DFT results

Q: What does r2SCAN+rVV10 give for the (110) ThWSi$_2$ surface (space group Pnma)?
A: The γ$_{surf}$ is 1.88 J/m2.

Q: What does DFT-r2SCAN give for the (110) ordered W$_{0.4}$Mo$_{0.6}$ surface (space group I4/mmm)?
A: The γ$_{surf}$ is 3.22 J/m2.